DD-PBE0 on HSE06 geometries gives Ir(Zr) in monoclinic ZrO2 (P21/c, monoclinic) (charge +2, spin 3/2, about C1 symmetry, nucleus: Zr with 7 O at 2.03 to 2.42 Å, 3.4 Å from the atom with the most spin) (remark: hardly checked against measurements for such a metal; the isotropic part is numerically unsure by about 3 MHz; the isotropic part lacks core polarization) an isotropic ⁹¹Zr hyperfine coupling a of -4.57 MHz.
DD-PBE0 on HSE06 geometries gives the Sc(Hf)–Si(Hf) center in hafnium zirconium oxide HfZrO4 (Pc, monoclinic) (polar orthorhombic phase, Hf and Zr in alternate (001) planes, charge 0, spin 1/2, about C1 symmetry, nucleus: Zr with 7 O at 2.04 to 2.34 Å, 3.53 Å from the atom with the most spin) (remark: a lower, rearranged state exists; the isotropic part is numerically unsure by about 3 MHz; the isotropic part lacks core polarization) an isotropic ⁹¹Zr hyperfine coupling a of 3.37 MHz.